Q: What does PBEsol give for Y-vacancy-assisted migration of Y-site Ge in cubic yttrium oxide (Ia-3) (path: the lowest for long-range travel, charge -2) (remark: not checked against measurements)?
A: The migration barrier is 2.48 eV.

Task: estimate the r²SCAN result for vacancy-mediated migration of Li in titanium trialuminide (I4/mmm) (replacing aluminum, with an aluminum-site vacancy as its partner) (remark: not checked against measurements; an upper bound; activation energies built on it missed their lab check).
Answer: migration barrier (within the (001) plane) 1.41 eV, upper bound on the migration barrier (in all three dimensions) 1.73 eV and top of the highest hop in which the guest moves (above the lowest guest-vacancy pair) 0.98 eV

Task: estimate the RPBE result for a Ru-site vacancy in ruthenium aluminide (Pm-3m) (remark: the same calculation in r2SCAN missed its lab check on diffusion in compounds; uses lower magnetic states in which it wasn't relaxed).
Answer: migration barrier 1.97 eV and activation energy of diffusion, formation plus migration (stoichiometric crystal at 300 °C) 3.37 eV

Task: estimate the r²SCAN result for vacancy-mediated migration of Co in TiAlN2 (I41/amd) (ordered-alloy cell, substitutional defect at N as a complex with a N monovacancy) (remark: not checked against measurements; a lower path may be missing; activation energies built on it missed their lab check).
Answer: migration barrier (in all three dimensions) 3.66 eV and top of the highest hop in which the guest moves (above the lowest guest-vacancy pair) 1.04 eV